{"compound": "GaVO3", "space_group": "P2_1/m", "method": "r2SCAN+U", "elastic constant C11 [GPa]": 310, "elastic constant C12 [GPa]": 68.6, "elastic constant C13 [GPa]": 44.9, "elastic constant C22 [GPa]": 259, "elastic constant C23 [GPa]": 71.7, "elastic constant C33 [GPa]": 215}
{"compound": "lithium ethanethiolate", "space_group": "P2_1/c", "method": "r2SCAN+rVV10", "elastic constant C46 [GPa]": -2.7}
{"compound": "Fe3V(PO4)4", "space_group": "Pm", "method": "r2SCAN+U", "elastic constant C46 [GPa]": 2.0}
{"compound": "TiPd5", "space_group": "Cmmm", "method": "r²SCAN", "elastic constant C44 [GPa]": 96.5, "elastic constant C55 [GPa]": 99.0, "elastic constant C66 [GPa]": 101}
{"compound": "MgGa5", "space_group": "Cmmm", "method": "r²SCAN", "remark": "elastically unstable", "elastic constant C11 [GPa]": 59.4, "elastic constant C12 [GPa]": 53.7, "elastic constant C13 [GPa]": 56.2, "elastic constant C22 [GPa]": 74.4, "elastic constant C23 [GPa]": 49.5, "elastic constant C33 [GPa]": 69.4}
{"compound": "SrCaCo(PO4)2", "space_group": "P-1", "method": "r2SCAN+U", "elastic constant C45 [GPa]": -1.9, "elastic constant C46 [GPa]": -1.1, "elastic constant C56 [GPa]": 2.8}
{"compound": "Ni6InAs", "space_group": "P4/mmm", "method": "r²SCAN", "elastic constant C11 [GPa]": 254, "elastic constant C12 [GPa]": 161, "elastic constant C13 [GPa]": 156, "elastic constant C33 [GPa]": 263, "elastic constant C44 [GPa]": 96.3, "elastic constant C66 [GPa]": 98.1}
{"compound": "MgPdCuAu", "space_group": "Pmmm", "method": "r²SCAN", "elastic constant C44 [GPa]": 83.9, "elastic constant C55 [GPa]": 73.9, "elastic constant C66 [GPa]": 64.8}
{"compound": "Zr3TaSi2", "space_group": "Fmm2", "method": "r²SCAN", "elastic constant C11 [GPa]": 287, "elastic constant C12 [GPa]": 87.1, "elastic constant C13 [GPa]": 87.1, "elastic constant C22 [GPa]": 272, "elastic constant C23 [GPa]": 87.3, "elastic constant C33 [GPa]": 290}
{"compound": "Rh2PdZn3", "space_group": "Cmmm", "method": "r²SCAN", "elastic constant C44 [GPa]": 104, "elastic constant C55 [GPa]": 105, "elastic constant C66 [GPa]": 51.5}
{"compound": "C10H12MnN2O8S2", "space_group": "P2_1/c", "method": "r2SCAN+rVV10", "elastic constant C11 [GPa]": 90.0, "elastic constant C12 [GPa]": 22.5, "elastic constant C13 [GPa]": 31.5, "elastic constant C22 [GPa]": 50.8, "elastic constant C23 [GPa]": 10.4, "elastic constant C33 [GPa]": 33.4}
{"compound": "SrAl4S7", "space_group": "Pmn2_1", "method": "r²SCAN", "elastic constant C44 [GPa]": 14.7, "elastic constant C55 [GPa]": 7.9, "elastic constant C66 [GPa]": 8.7}